Simulation summary

Within hybrid DFT (HSE06), Te<sub>Zn</sub><sup>×</sup> in BeCdZnTe<sub>3</sub> (P3m1, #156) (periodic cell with 24 atoms) is found to have a calculated widest gap near the Fermi level of 0.935 eV and a calculated gap between filled and empty levels of 0.935 eV.

Within hybrid DFT (HSE06), a neutral Sc-on-Co antisite in Sc3CoAu2 (P4/mmm) (24-atom cell, from the pure elements) (remark: doubtful: it includes the strain energy of another functional's geometry) is found to have a defect formation energy of 3.01 eV.

Within DFT (LDA), V<sub>Pd</sub><sup>×</sup> (next to 4 Al and 8 Pd) in MoPd<sub>6</sub>Al (P4/mmm, #123) (periodic cell with 32 atoms) (remark: doubtful: the smearing may have much effect on the result) is found to have a net spin moment of the cell of 0.001 μB and a largest spin moment on one atom of 0.000 μB.

Within DFT (PBEsol), the (11-20) surface of Cd2Zn3S3Se2 (R3m) (8.0 Å film) is found to have an ionization potential of 5.87 eV.

Within r2SCAN+rVV10, the (100) surface of FePd6Zn5 (C2/m) (19.6 Å film) is found to have a net moment of 0.30 μB per atom.

Ti<sub>3</sub>Pd<sub>5</sub> (P4/mmm, #123) was studied in vdW-DF-cx, where its density of states within about 0.4 eV of the Fermi level equals 0.798 states/eV per atom.

Within DFT (PBEsol), the (010) surface of CaScAuTe3 (P21/m) (10.3 Å film) is found to have a calculated smallest direct gap of 0.245 eV.

Within DFT (PBEsol), a (10-10)-oriented Zr<sub>3</sub>O surface (R-3c, #167) (6.5 Å thick layer) is found to have a density of states within about 0.2 eV of the Fermi level of 0.777 states/eV per atom.

Within DFT (r2SCAN), HfScZr6Sb4P4 (Cm) is found to have a mean distance from Hf to its 3 nearest neighbours of 2.585 Å and a mean distance from Sc to its 3 nearest neighbours of 2.616 Å.

a (100)-oriented HfSn<sub>2</sub>GeO<sub>8</sub> surface (Cmmm, #65) (9.9 Å thick layer) was studied in DFT (PBEsol), where its calculated smallest direct gap equals 1.148 eV.

Cr<sub>Ti</sub> (site 1 of 2) in Ti<sub>4</sub>NbC<sub>3</sub>N<sub>2</sub> (R-3m, #166) (1 in every 16 substituted) was studied in DFT (PBEsol), where its density of states within about 0.4 eV of the Fermi level equals 0.319 states/eV per atom, its spin polarisation near the Fermi level equals -1.09 %, its net spin moment of the cell equals 1.407 μB and its largest spin moment on one atom equals 1.350 μB.

Within HSE12s, a (001)-oriented Ti<sub>5</sub>CN<sub>4</sub> surface (I4/mmm, #139) (10.6 Å thick layer) (remark: doubtful: it includes the strain energy of another functional's geometry) is found to have a surface energy of 1.63 J/m².

Within rVV10, V<sub>Ga</sub><sup>×</sup> (site 4 of 7) in Ga<sub>7</sub>AlTeSe<sub>7</sub> (P3m1, #156) (periodic cell with 48 atoms) (remark: doubtful) is found to have a net spin moment of the cell of 0.229 μB and a largest spin moment on one atom of 0.015 μB.

W<sub>Cu</sub><sup>×</sup> in WPt<sub>2</sub>Cu (P4/mmm, #123) (periodic cell with 32 atoms) was studied in DFT (r2SCAN), where its density of states within about 0.4 eV of the Fermi level equals 0.513 states/eV per atom.

Ag<sub>2</sub>TeO<sub>3</sub> (P2<sub>1</sub>/c, #14) was studied in HSE12s, where its calculated smallest direct gap equals 3.542 eV.

a (001)-oriented Nb<sub>3</sub>Ga<sub>2</sub>C surface (P4<sub>1</sub>32, #213) (3.5 Å thick layer) was studied in DFT (r2SCAN), where its surface energy equals 2.52 J/m².

V<sub>Ni</sub><sup>×</sup> in PdNi<sub>2</sub>Si<sub>2</sub> (P4/mbm, #127) (relative to the pure elements, supercell of 30 atoms) was studied in DFT (r2SCAN), where its defect formation energy equals 1.05 eV.

La<sub>2</sub>Te<sub>3</sub>MoO<sub>12</sub> (Pnma, #62) was studied in hybrid DFT (HSE06), where its calculated widest gap near the Fermi level equals 4.920 eV and its calculated gap between filled and empty levels equals 4.920 eV.

K<sub>3</sub>YB<sub>2</sub>O<sub>6</sub> (Pnnm, #58) was studied in DFT (r2SCAN), where its lattice constant a equals 6.800 Å, its lattice constant b equals 9.365 Å and its lattice constant c equals 5.533 Å.

Within DFT (r2SCAN), a (110)-oriented TiVMoCo surface (F-43m, #216) (4.2 Å thick layer) is found to have a surface energy of 2.53 J/m².

V<sub>Cs</sub><sup>×</sup> in CsGaBr<sub>4</sub> (Pnma, #62) (periodic cell with 24 atoms) was studied in DFT (PBEsol), where its mean outward shift of the defect site's first shell of neighbours equals -0.017 Å and its largest shift of a host atom equals 1.205 Å.

a (010)-oriented Sc<sub>3</sub>Rh surface (Pnma, #62) (4.2 Å thick layer) was studied in DFT (PBEsol), where its calculated band gap equals 0.00 eV. Measurements on bulk Sc3Rh (phase not stated) find a band gap of 0 eV (a metal, no gap).

Within hybrid DFT (HSE06), Cd4At7Cl (P1) is found to have a hole mass (harmonic mean over directions) of 0.680 m_e and an energy of mixing from CdAt2 and CdCl2 in the I-42d structure of 3.439 meV/atom.

Within DFT (PBEsol), MgSc<sub>2</sub>SnO<sub>6</sub> (P-3m1, #164) is found to have a calculated smallest direct gap of 0.801 eV.

Within DFT (r2SCAN), a (10-10)-oriented YZrP<sub>2</sub> surface (R-3m, #166) (7.7 Å thick layer) is found to have a work function of 3.82 eV.

V<sub>Ni</sub><sup>×</sup> in NiSe (P-3m1, #164) (36-atom simulation cell, Ni-rich chemical potentials) was studied in r2SCAN+rVV10, where its defect formation energy equals 1.04 eV.

The (010) surface of RhCoCuAl3 (Amm2) (8.3 Å film) was studied in DFT (r2SCAN), where its surface energy equals 1.62 J/m².

Within vdW-DF2, Pd substituting for Ir in IrAl3 (P63/mmc) (25% Pd) is found to have a density of states within about 0.4 eV of the Fermi level of 0.246 states/eV per atom.

Within PET-OMAD-S (machine-learned potential), a (101)-oriented rutile WO<sub>2</sub> surface (7.1 Å thick layer) is found to have a surface energy of 1.50 J/m².

PdCo2Sn4 (P-1) was studied in hybrid DFT (HSE06), where its volume equals 18.3 Å³ per atom.

Sc<sub>6</sub>Se<sub>5</sub>S (C2/m, #12) was studied in DFT (PBEsol) (remark: without LO-TO splitting), where its top optical phonon equals 417 cm⁻¹.

Within optB86b-vdW, Pd<sub>Rh</sub> in Mg<sub>5</sub>RhAg (P4/mmm, #123) (1 in every 4 substituted) is found to have a density of states within about 0.4 eV of the Fermi level of 0.416 states/eV per atom.